DFT results

When Rb₂AgYF₆ in Fm3̄m, no. 225 (constrained to the Rb₂KYF₆ lattice) is calculated with GGA-PBEsol, the median energy of the optical transitions is 12.50 eV.

When Ti₃Se₄ in C2/m, no. 12 is calculated with r2SCAN-L (remark: doubtful), the net magnetic moment is 0.03 μB/atom.

We ran EAM (force field) on Fe₂Ni₃Cu in P4/mmm, no. 123 and found that its shear modulus (Hill average) is 60.11 GPa, its Young's modulus (Hill average) is 157.7 GPa, its elastic constant C11 is 258.2 GPa, its elastic constant C12 is 41.18 GPa, its elastic constant C13 is 120.3 GPa and its elastic constant C33 is 173.2 GPa.

We ran WC on MnZn in P4/mmm, no. 123 (constrained to the MnAl lattice) and found that its density of states within about 0.2 eV of the Fermi level is 0.785 states/eV per atom, its mean Fermi velocity is 3.782 10⁵ m/s, its spin polarisation near the Fermi level is -48.49 % and its largest spin moment on one atom is 2.952 μB. Measurements on unstrained Mn0.50Zn0.50 (alloy, β1, CsCl type, Pm-3m) find an ordered moment of 3.4 μB (for Mn, canted, total Mn moment, neutron diffraction).

When VNi₇Ge₂ in I4/mmm, no. 139 (at 2 GPa) is calculated with TASK, the density of states within about 0.2 eV of the Fermi level is 0.420 states/eV per atom.

We ran r²SCAN on ordered Hg₀.₁₂₅Cd₀.₈₇₅S₀.₇₅Se₀.₂₅ in P3m1, no. 156 and found that its volume is 26.4 Å³/atom.

When Mg2CdAs2O8 in P-1 is calculated with r²SCAN (remark: doubtful), the hole mass (harmonic mean over directions) is 3.403 m_e.

We ran LDA on Zr₂FeAl₃ in R3̄m, no. 166 (↑↑↓↓ spin order) and found that its net magnetic moment is 0.00 μB/atom.

When ordered MgSn₀.₅Si₀.₅N₂ in I4̄2m, no. 121 (-0.5% strain applied along the [001] axis) is calculated with DSH, the onset of strong absorption (10 per μm) is 4.744 eV, the reflectance at 589 nm is 13.00 %, the refractive index at 589 nm is 2.128, the extinction coefficient at 589 nm is 0.000, the refractive index at 193 nm is 2.778 and the extinction coefficient at 193 nm is 0.755.

We ran rVV10 on OsO₂F₄ in P6₁, no. 169 (+1.5% biaxial (0001) strain at constant perpendicular cell length) (remark: without LO-TO splitting) and found that its highest zone-center phonon frequency is 956 cm-1.

We ran HISS on Ti4CuNi in P4/mmm (at 4 GPa) and found that its volume is 14.4 Å³/atom.

When CH₃F in P2₁/c, no. 14 (at 2 GPa) is calculated with rVV10, the mean distance to the nearest neighbour is 1.160 Å, the shortest distance from F to its first shell of neighbours is 1.433 Å and the longest distance from F to its first shell of neighbours is 1.433 Å.